Computed values

* Ti7Ta2Sn2C6As2 (P2/m): DFT-r2SCAN enthalpy of formation -0.83 eV/atom
* Lu₂O₈TiU (C2, No. 5): DFT-HSE06 enthalpy of formation -3.44 eV/atom
* orthorhombic perovskite barium hafnium sulfide: r2SCAN+rVV10 enthalpy of formation -2.17 eV/atom
* Y3BO6 (Cmc21): DFT-r2SCAN enthalpy of formation -3.55 eV/atom
* BaLaN₃Si (Cmce, No. 64): r2SCAN+rVV10 enthalpy of formation -1.53 eV/atom
* B₄SiZr₃ (P6̄m2, No. 187): DFT-r2SCAN enthalpy of formation -0.92 eV/atom
* KCr2Te4 (Pmmn): r2SCAN+rVV10 enthalpy of formation -0.64 eV/atom
* Sc5AsS6 (P1): r2SCANh enthalpy of formation -2.11 eV/atom